Simulation summary

1. cubic GaSb, hydrogen–silicon complex (H$_{\mathrm{i}}$–Si$_{\mathrm{Sb}}$), charge 0, C3v symmetry, local vibrational mode: the 4th highest of 4: r²SCAN fractional contribution of the defect's silicon atom to the kinetic energy of the mode 0.80, kinetic energy fraction of the mode localized on a Ga neighbor at 1.77 Å from the defect H 0.07, fraction of the mode's kinetic energy on a Ga atom 2.42 Å from the defect's Si atom (largest fraction among 3 such atoms) 0.04, 2nd highest kinetic energy distribution (KED) fraction among the 3 gallium atoms 2.42 Å from the defect's silicon 0.03, squared amplitude of the normalised mass-weighted eigenvector on a Ga atom 2.42 Å from the defect Si, 3rd largest of 3 such values 0.03, angle between ⟨111⟩ and the displacement of the defect Si atom 0 °
2. amorphous SiO2 with 4.1 OH per nm², loss peak (mostly the O-H stretch of hydrogen-bonded OH bonded to Si; the lower in wavenumber of 2 such) in the infrared difference spectrum (after less before, reacting groups only, field normal to the surface, 20 cm-1 line width) of the step O-H* + O-Hf(OH)3* → (O)2Hf(OH)2* + H2O (earlier: HfCl4 binds at O-H and loses Cl as HCl, then H2O replaces the grafted group's Cl with OH, releasing HCl (three times)), 1.5 nm² cell: r2SCAN+rVV10 (remark: such values missed their lab check in r2SCAN+rVV10; one small patch, and a learned potential made the glass; the product may have lower forms) harmonic vibrational wavenumber ν̃ 3127 cm⁻¹
3. 2L CdBr$_{2}$ (parallel, AbC AbC), stacking listed bottom to top, anions in uppercase: LDA (remark: not checked against measurements) valence-band maximum (VBM) vs. vacuum above the slab -7.201 eV, CB edge position vs. top vacuum level -4.216 eV
4. zinc-blende GaAs, boron–arsenic complex (B$_{\mathrm{Ga}}$–As$_{\mathrm{Ga}}$), charge +1, spin 1/2, about Cs symmetry, nucleus: As with 1 B at 2.14 Å and 3 Ga at 2.49 Å, 3.43 Å from the atom with the most spin: r2SCAN on HSE06 geometries ⁷⁵As nuclear quadrupole coupling constant 33.2 MHz, integrated spin magnetization in the atom's Voronoi volume 0.020 electrons
5. the gas-phase ligand exchange Hf(CH3O)4 + AlCl3 → Hf(CH3O)3Cl + Al(CH3O)Cl2: r2SCAN-D4//ωB97X-D3(BJ) (remark: not checked against measurements) Δ$_{r}$H(298 K) -23.7 kJ/mol
6. amorphous In-Zn mixed oxide with a molar In-to-Zn ratio of 1:1, Zn atom (bonded to 4 O; 3.47 Å from the defect) at an O vacancy (charge +2; the missing O was bonded to 4 In; nearest metals In at 1.7 Å, In at 2.5 Å, In at 2.7 Å, In at 2.7 Å and Zn at 3.5 Å): LAK on r2SCAN geometries (remark: such values missed their lab check; a learned potential made the glass; the structure isn't a minimum in HSE06) ⁶⁷Zn C_Q 14.4 MHz
7. Si vacancy (V_Si) near the SiO$_{2}$/4H-SiC(11$\bar{2}$0) interface, 3.8 Å into the 4H-SiC from interface 1, at a site bonded to 4 C, Fermi level at the VBM of 4H-SiC, against Si: HISS (remark: one site in one model; not checked against measurements) formation energy (q = -1) 9.93 eV, formation energy (q = -2) 12.79 eV, formation energy (q = -3) 16.12 eV, formation energy (q = -4) 20.04 eV
8. R3m InGaZnO$_{4}$ with Ta substituted for 4% of the Ga atoms (4.9×10²⁰ cm⁻³), crystalline, Ga and Zn in distinct layers, ordered neutral dopants, lattice constants fixed at pristine r2SCAN values, SOC neglected: TASK on r2SCAN geometries (remark: not checked against measurements) E$_{F}$ − E$_{C}$ 1.041 eV
9. pristine (110) face of RuAl, ordered monolayer of the alkyne C20H38 (R-C≡CH → RCC* + ½ H2, R = octadecyl), packing density 5.32 molecules/nm², 2 per supercell: r2SCAN+rVV10 on rev-vdW-DF2 geometries (remark: not checked against measurements; r2SCAN+rVV10's magnetism here may be an artefact) reaction energy per molecule relative to the uncoated surface and gas-phase molecules (negative = favorable) -3.72 eV, surface work function prior to functionalisation 4.81 eV
10. germanium substituting for aluminum at the Σ5 (310)[001] symmetric tilt grain boundary in θ-CuAl$_{2}$, area per solute atom of 0.91 nm²: RPBE (remark: not checked against measurements) Rice-Wang change in work of separation per solute atom, solute at its most stable site on either fracture surface (negative if embrittling) -0.53 eV
11. InN (P63mc) with Si on 6.25% of the In sites (2.0×10²¹ cm⁻³), periodic array of neutral dopants, at the undoped r2SCAN lattice, no spin-orbit coupling: LAK on r2SCAN geometries (remark: not checked against measurements) M$_{rms}$·V$_{cell}$ for dopant scattering of electrons (q = 0.55 Å⁻¹, states 1.44 eV from E$_{c}$) 34 eV Å³
12. monoclinic HfO$_{2}$, titanium–silicon complex (Ti$_{\mathrm{Hf}}$–Si$_{\mathrm{Hf}}$), charge +1, spin 1/2, about C1 symmetry, nucleus: Ti with 6 O at 1.81 to 2.28 Å, part of the defect, 3.16 Å from the atom with the most spin: HSE06 (remark: not checked against measurements; a lower, rearranged state exists) C$_{Q}$(⁴⁷Ti) 32.9 MHz, η 0.31
13. one H2 molecule on free-standing graphene with a divacancy whose 4 rim atoms each carry one H, bound by physisorption: r2SCAN+rVV10 centre-of-mass distance to the sheet's mid-plane 2.51 Å, lateral offset d$_{∥}$ of the centre of mass relative to the defect centre 1.63 Å, tilt of the molecule's axis away from the membrane normal 90 °, Bader charge q of the molecule 0.00 e, r$_{min}$ between molecular H and sheet H 2.67 Å, minimum distance between H of the molecule and C of the sheet 3.18 Å
14. wurtzite AlN, substitutional silver on the aluminum site, charge +1, spin 3/2, about C3v symmetry, nucleus: Ag with 4 N at 2.12 to 2.13 Å, part of the defect and with the most spin: DD-PBE0 on HSE06 geometries integrated spin magnetization in the atom's Voronoi volume 0.563 electrons
15. monoclinic ZrO$_{2}$ (space group P2$_{1}$/c), substitutional rhodium on the zirconium site, q = +1, S = 1, approximate C1 symmetry: PBEsol on HSE06 geometries total oxygen spin population 0.98 electrons, total rhodium spin population 1.00 electrons, total zirconium spin population 0.02 electrons
16. amorphous In-Ga-Zn oxide (In:Ga:Zn = 5:1:6), Zn atom (bonded to 4 O at 1.90 to 2.07 Å), defect-free, quenched sample 7: r2SCAN with semicore states (remark: such values missed their lab check; a learned potential made the glass) ⁶⁷Zn C_Q 34.1 MHz
17. gaseous Nb(iPr)Cl4, name: tetrachloro(isopropyl)niobium: ωB97X-D3(BJ) vibrational zero-point energy 2.703 eV
18. amorphous In-Ga oxide (In:Ga = 1:1), O atom (bonded to 1 In and 3 Ga; to 1 In and 2 Ga without the defect; 3.41 Å from the defect) at interstitial H (charge -1; as a hydroxyl; nearest metals Ga at 2.3 Å, Ga at 2.5 Å, In at 2.6 Å, Ga at 2.6 Å and In at 2.9 Å): r²SCAN (remark: such values missed their lab check; a learned potential made the glass; metals trap two of the electrons, and in HSE06 such forms are almost never as stable as charge +1; includes a lasting rearrangement of the glass) ¹⁷O NMR quadrupolar coupling parameter C_Q -2.80 MHz, quadrupole asymmetry parameter η 0.45
19. the aqueous cleavage of the Sn-O bond of Sn(OH)3-OSn(OH)3 (a cluster model of SnO2) by HF2⁻, 6 further explicit waters, etchant at 1 mol/L, a path on which the metal first binds the new group: LC-ωPBE-D3(BJ)/SMD//B3LYP-D4 (remark: this method missed its lab check; the change with temperature is unreliable; the metal has fewer neighbors than in many solids, so may react far more easily than its film; the metal may hold too few waters; ωB97M-V's barriers on metals are below measured ones; forms with a further bridge, which can be much lower, were left out) log10 of the pseudo-first-order Eyring rate constant per bond in s⁻¹ at 80 °C and 1 mol/L etchant 4.2
20. a Ge vacancy near the interface of SiO2 on Si0.75Ge0.25(110) strained to Si, 4.6 Å into the Si0.75Ge0.25 from interface 2, at a site bonded to 4 Si, Fermi level at the VBM of Si0.75Ge0.25, against Ge: HISS (remark: one site in one model; the defect moves or rebonds away from this site; not checked against measurements) formation energy (q = +1) 3.37 eV
21. sinoite (Si$_{2}$N$_{2}$O), phosphorus–boron complex (P$_{\mathrm{Si}}$–B$_{\mathrm{Si}}$), charge state 0, C1 symmetry: r²SCAN P-O bond distance at the defect site 1.476 Å, mean B–N distance (defect B to 3 N neighbours) 1.489 Å, total spin magnetic moment 0 Bohr magnetons
22. BAs (space group F$\bar{4}$3m), [11$\bar{2}$] shear on (111) at fixed hydrostatic p = 4 GPa, other σ$_{ij}$ relaxed, σ and ε taken with respect to the unsheared state at p: RPBE (remark: not checked against measurements; another distortion may set in much earlier) theoretical shear strength at the first true-stress peak 18.5 GPa, shear strain (engineering) at peak stress 42 %
23. Rh (space group Fm$\bar{3}$m), brittle cleavage along a (111) sheet of Au solutes occupying Rh lattice sites, Γ_Au = 4.0 nm⁻² (1 per 4 primitive 2D cells), cell charge q = 0, cut between atomic planes spaced by 2.19 Å, post-cleavage state with Au on the geometry-optimized surface: r²SCAN (remark: r2SCAN probably overstates the clean faces' magnetism) q$_{Bader}$(Au) -0.26 e, d$_{min}$(Au-Rh) 2.702 Å, vertical position of Au with respect to the outermost host atom (positive outward) 0.28 Å
24. HfZrO$_{4}$ (space group Pc), yttrium–tantalum complex (Y$_{\mathrm{Zr}}$–Ta$_{\mathrm{Hf}}$), polar orthorhombic phase, Hf and Zr in alternate (001) planes, charge -1, spin 1/2, about C1 symmetry, nucleus: Hf with 7 O at 2.05 to 2.28 Å, 3.79 Å from the atom with the most spin: r2SCAN on HSE06 geometries integrated spin magnetization in the atom's Voronoi volume 0.004 electrons